{"formula": "InGaZnO4 in the amorphous state", "case": "In atom (bonded to 6 O at 2.07 to 2.33 Å), defect-free, quenched sample 1", "xc": "HSE06 on r2SCAN geometries", "remark": "such values missed their lab check, which had only other elements; a learned potential made the glass", "¹¹⁵In nuclear quadrupole coupling constant (C_Q) [MHz]": 297}